rVV10 gives germyl chloride [#36] (at 1 GPa) a calculated smallest direct gap of 4.296 eV.
DFT-r2SCAN gives Mo2VRuN2 [#38] a calculated E_g of 0.00 eV.
PET-OMat-S (machine-learned potential) predicts that In2Bi [Fm-3m] (remark: without LO-TO splitting) has a top zone-centre optical mode of 93 cm^-1.
HSEsol gives Bi2SiN2O2 [#164] (on the lattice of Bi2CN2O2) a calculated smallest direct gap of 1.562 eV and a median optical excitation energy of 5.495 eV.
DFT-PBEsol gives InTi2N [#166] a density of states N(E) averaged over approximately E_F ± 0.2 eV of 0.685 states/eV per atom and an average v_F of 2.456 10⁵ m/s.
MACE-MPA-0 (machine-learned potential) gives BAl4PSb4 [#160] a frequency of the lowest Γ-point optical mode (negative values denote imaginary frequencies) of 38.90 cm^-1.
r²SCAN+D3(BJ) predicts that Al2MgGeO6 [#164] (on the lattice of MgAl2SnO6) has a mean nearest-neighbor separation of 1.855 Å and an average Ge-site bond length (6 nearest neighbors) of 1.986 Å.
DFT-HSE06 predicts that VTaZr2Ge2 [#71] has a formation energy from the elements of -0.81 eV/atom.
PET-OMat-S (machine-learned potential) gives InCoTiHf [#99] an incompressibility of 114 GPa.
PET-OMat-S (machine-learned potential) gives HfLi2Rb2Te4 [#12] a G_VRH of 14.64 GPa, a Young's modulus (Voigt–Reuss–Hill average) of 36.63 GPa, a Poisson's ratio ν_H in the Hill approximation of 0.251, a longitudinal sound speed in the polycrystalline material of 2.958 km s⁻¹, an aggregate shear-wave velocity V_S of 1.706 km s⁻¹ and a Debye temperature (elastic) of 177.5 K.
rVV10 predicts that C7H8S [#4] has an atomic volume of 10.2 Å3/atom.
DFT-r2SCAN gives ZnCu2GeTe4 [#40] a longest Zn bond length in the first coordination shell of 2.661 Å.